Computed values

Q: What does EAM (force field) give for the (110) surface of Ti2MoCu in Fm-3m (6.5 Å film)?
A: The surface energy γ is 1.6 J/m^2.

Task: estimate the DFT (r2SCAN) result for Zn4SnPbTe8 in Amm2.
Answer: mass per unit volume 5.851 g/cm³, average nearest-neighbour interatomic distance 2.680 Å, unit-cell parameter a 8.612 Å, b-axis lattice constant 8.601 Å, cell length c 12.32 Å and mean nearest-neighbour (NN) distance of lead for a coordination number of 4 2.905 Å

Q: What does DFT-PBEsol give for the (100) surface of Cd5Se4Te in I-4 (19.5 Å film)?
A: The electron affinity χ is 5.0 eV.

Task: estimate the DFT (r2SCAN) result for the (100) surface of TiTaMo4 in Cmmm (8.9 Å film) (remark: doubtful).
Answer: D(E) averaged from about 0.2 eV below to about 0.2 eV above EF 0.788 states/eV per atom

Task: estimate the DFT-PBEsol result for a neutral strontium vacancy in AgIn2Sr in Cmcm (32-atom cell).
Answer: D(E) averaged from about 0.4 eV below to about 0.4 eV above EF 0.415 states/eV per atom

Task: estimate the BLYP result for the PPd8Si2(110) surface in C2/m (7.7 Å film).
Answer: work function 4.1 eV

Q: What does MACE-MPA-0 (machine-learned potential) give for a neutral palladium vacancy (site 1 of 3) in Pd5Zr3 in P4/mmm (32-atom cell, Zr-rich)?
A: The E_f is 1.2 eV.

Task: estimate the mBEEF result for a neutral oxygen vacancy in OSc3 in P63/mcm (24-atom cell, O-rich) (remark: doubtful: it includes the strain energy of another functional's geometry).
Answer: E_f 6.3 eV

Task: estimate the DFT (r2SCAN) result for bismuth incorporated on the chromium sublattice in C15 Cr2Ta (1 in 16).
Answer: D(E) averaged from about 0.4 eV below to about 0.4 eV above EF 0.859 states/eV per atom

Task: estimate the DFT-PBEsol result for Au4GaSc2Zn in R-3m.
Answer: D(E) averaged from about 0.2 eV below to about 0.2 eV above EF 0.462 states/eV per atom, GH 17.75 GPa, E_Hill 50.85 GPa, C11 161.1 GPa, C12 114.0 GPa and C13 102.7 GPa

Q: What does PET-OMat-S (machine-learned potential) give for Au2CuZn4 in R-3m?
A: The C44 is 10.72 GPa, the νH is 0.450, the aggregate compressional wave velocity VP is 3.236 km/s, the vt (polycrystal) is 0.977 km/s and the Debye temperature (elastic) is 130.4 K.

Task: estimate the hybrid DFT (HSE06) result for Hf5In3 in P4/mmm (remark: doubtful: it includes the strain energy of another functional's geometry).
Answer: formation energy per atom -0.2 eV/atom

Q: What does PBEsol+D3(BJ) give for Au3Cu13 in Amm2?
A: The D(E) averaged from about 0.4 eV below to about 0.4 eV above EF is 0.295 states/eV per atom.

Task: estimate the DFT (r2SCAN) result for a neutral ruthenium vacancy in Rh7Ru in Fm-3m (32-atom cell).
Answer: mean outward displacement of first-shell atoms from the defect site -0.003 Å and max. displacement of host atoms 0.003 Å

Task: estimate the DFT-PBEsol result for the PTeY2(11-20) surface in R-3m (8.1 Å film).
Answer: surface energy γ 1.2 J/m^2

Q: What does hybrid DFT (HSE06) give for the CuMgPd2(110) surface in Fm-3m (10.7 Å film) (remark: doubtful)?
A: The D(E) averaged from about 0.2 eV below to about 0.2 eV above EF is 0.187 states/eV per atom.

Task: estimate the DFT-PBEsol result for the In2N4ScY(110) surface in P4mm (11.7 Å film).
Answer: E_vac − E_VBM 4.0 eV

Task: estimate the BLYP result for the Au2BiSn(11-20) surface in P-6m2 (4.5 Å film).
Answer: calculated Eg 0.0 eV

Q: What does SOGGA give for Ba3Rh in Cmcm (remark: doubtful: it includes the strain energy of another functional's geometry)?
A: The formation energy per atom is -0.1 eV/atom.

Task: estimate the DFT (LDA) result for a film, in (100) orientation, of MnNSiY (about 7 Å thick (on the ordered crystal's own axes)).
Answer: calculated Eg 0.0 eV

Q: What does HISS give for a neutral Ba vacancy (site 2 of 2) in Ba3ZrCr2O9 in P-3m1 (30-atom cell)?
A: The total spin moment per cell is 6 μ_B and the largest atomic spin magnetic moment is 1.837 μ_B.

Task: estimate the DFT-PBEsol result for the Nb4Sn3(101) surface in I4/mmm (10.6 Å film).
Answer: D(E) averaged from about 0.2 eV below to about 0.2 eV above EF 0.757 states/eV per atom

Task: estimate the BEEF-vdW result for HgTe4Zn3 in Cm (remark: doubtful: it includes the strain energy of another functional's geometry).
Answer: formation energy per atom -0.3 eV/atom

Task: estimate the r2SCAN+SOC result for a neutral gold-on-platinum antisite defect (next to 8 Pd and 4 Pt) in AuPd4Pt3 in C2/m (32-atom cell).
Answer: D(E) averaged from about 0.4 eV below to about 0.4 eV above EF 1.293 states/eV per atom